Computed values

Formula & Symmetry & Theory & r2SCAN square-wire resistivity ρ (w = 8 nm, T = 300 K) [μΩ-cm] \\
\hline
Hf$_5$BN$_4$ & R$\bar{3}$m, no. 166 & r2SCAN meta-GGA & 37.5 \\
TaGe$_2$ & P6$_2$22, no. 180 & r2SCAN meta-GGA & 54.5 \\
Ti$_4$HfN$_4$ & C2/m, no. 12 & r2SCAN meta-GGA & 64.7 \\
Sc$_4$AsSe$_3$ & Pm$\bar{3}$m, no. 221 & r2SCAN meta-GGA & 39.4 \\
Al$_2$ZnTi & P4/mmm, no. 123 & r2SCAN meta-GGA & 22.6 \\
L12 Ru$_3$Nb & - & r2SCAN meta-GGA & 19.7 \\
η2-AlCu & - & r2SCAN meta-GGA & 17.2 \\
Zn$_3$Pd$_2$Sr & P6/mmm, no. 191 & r2SCAN meta-GGA & 14.1 \\